Computed values

RuRh36Sn23 in R3, no spin by r²SCAN → formation energy from the elements -0.3 eV per atom
Zr5SiSb3 in P63/mcm by r²SCAN+rVV10 → G 77 GPa, Young's modulus 192 GPa
Ba3LaO4 in C2/m by r²SCAN → G 43 GPa, Young's modulus 110 GPa
Rb7Na4Ce4SnF24 in P1 by r²SCAN+U → formation energy from the elements -3.4 eV per atom